1. monoclinic Al2Au3Cu2 in #12: DFT (r2SCAN) unscreened plasma energy of free electrons 6.99 eV, least unscreened plasma energy over polarisations 6.55 eV, lowest plasmon 12.51 eV, plasmonic quality −ε1/ε2 at 633 nm 0.81, sunlight absorbed by an opaque piece 27 %, daylight through a 10 nm film 27 %
2. tetragonal Ir4Y2GeSi3 in #115: DFT (r2SCAN) theoretical band gap with spin-orbit coupling 0.00 eV
3. 12R-FeNaCs2F6: r2SCAN+U shear modulus 19.5 GPa, Young's modulus 50.1 GPa, Poisson ratio 0.28, density 4.43 g/cm³, hydrostatic bulk modulus 38.7 GPa, universal anisotropy index 0.08
4. Ba5Ag2F12 in C2/m: r2SCAN shifted to the HSE06 gap refractive index at long wavelengths 1.53, electronic permittivity 2.34, refractive index at 589 nm 1.54, birefringence at long wavelengths 0.002, birefringence at 589 nm 0.003, Abbe number 67